HSE06 gives the (110) surface of potassium lithium gallium arsenide (K2LiGaAs2) in Cmce, No. 64 (slab thickness = 4.8 Å) a computed E_gap of 1.5 eV.
PBEsol predicts that NaLiRa2Ag2As4 in C222 has a volume per atom of 24 Å³/atom.
PBEsol gives intermetallic Zr8Ga3Co in P422, No. 89 a volume per atom of 19 Å³/atom.
PET-OMat-S (machine-learned potential) predicts that Pu4BiSb3 in Pm-3m has a polycrystalline shear modulus in the Voigt-Reuss-Hill approximation of 28.21 GPa, a modulus of elasticity (Hill average) of 70.93 GPa, a largest normal-mode wavenumber at the simulation cell's Brillouin-zone center of 132.1 cm⁻¹, a mixing energy relative to PuBi and PuSb in the Fm-3m structure of 5.942 meV per atom, a Poisson's ratio (Voigt–Reuss–Hill average) of 0.257 and a speed of sound (longitudinal, polycrystalline) of 2.895 km s⁻¹.